Calculated properties

Q: What does HSE06 hybrid DFT give for the point defect Pt_i^{×} in Bi1 Pt2 Sb1 (P-6m2) (cell size N_atoms = 32)?
A: The density of states within about 0.4 eV of the Fermi energy is 0.430 states/eV per atom.

Q: What does rVV10 give for the point defect Hf_Ta (10-fold site) in S2 Ta3 (I4/mmm) (1/15 substitution)?
A: The density of states within about 0.4 eV of the Fermi energy is 0.566 states/eV per atom.

Q: What does r2SCAN meta-GGA give for BaSrMgTaO6 (F-43m)?
A: The density of states within about 0.4 eV of the Fermi energy is 0.673 states/eV per atom.

Q: What does r2SCAN meta-GGA give for the point defect Zr_Ta in Nb1 Ta1 W2 (F-43m) (Zr doping level: 25%)?
A: The density of states within about 0.4 eV of the Fermi energy is 0.793 states/eV per atom.

Task: estimate the HSE06 hybrid DFT result for a neutral Sn-on-Ge antisite in Ru2GeSn (P4/mmm) (32-atom cell).
Answer: density of states within about 0.4 eV of the Fermi energy 0.167 states/eV per atom

Task: estimate the DFT (PBEsol) result for O substituting for N in Ca2IrInN (P4/mmm) (1 in 6).
Answer: density of states within about 0.4 eV of the Fermi energy 0.431 states/eV per atom

Q: What does r2SCAN+rVV10 give for In substituting for Ir in IrSn2 (Fm-3m) (1 in 8)?
A: The density of states within about 0.4 eV of the Fermi energy is 0.317 states/eV per atom.

Task: estimate the DFT (PBEsol) result for Mo substituting for Mn in TiW2Mn (F-43m) (1 in 8).
Answer: density of states within about 0.4 eV of the Fermi energy 0.668 states/eV per atom

Q: What does TM give for Fe2TlS2 (I4/mmm)?
A: The density of states within about 0.4 eV of the Fermi energy is 0.478 states/eV per atom.

Q: What does DFT (PBEsol) give for the point defect B_S (site 1 of 2) in C1 P3 S4 Y8 (R-3m) (1/8 substitution)?
A: The density of states within about 0.4 eV of the Fermi energy is 0.248 states/eV per atom.

Q: What does BLYP give for Ge4 Mo2 Si4 Ta1 W1 (Imm2)?
A: The density of states within about 0.4 eV of the Fermi energy is 0.282 states/eV per atom.

Task: estimate the HSE06 hybrid DFT result for the point defect Al_Zn (site 2 of 3) in Ca1 Mg2 Zn9 (C2/m) (1/27 substitution).
Answer: density of states within about 0.4 eV of the Fermi energy 0.249 states/eV per atom